## a-InGaZnO₄ obtained at a quenching rate of 270 K ps⁻¹, O atom (neighbours Ga at 1.79 Å (which has 4 O), Zn at 2.01 Å (5 O), In at 2.06 Å (6 O)), undefected host, quenched structure no. 8, broadening width 1 eV, energies corrected to reproduce the experimental peak in ZnO
r²SCAN with a full core hole results
remark: not checked against measurements; a learned potential made the glass
cross section at the 1st of 3 maxima in the O K-edge NEXAFS spectrum: 0.97 Mb
σ_abs at O K-edge peak 2 of 3: 0.60 Mb
σ_peak (O K-edge XAS, peak 3 of 3): 0.57 Mb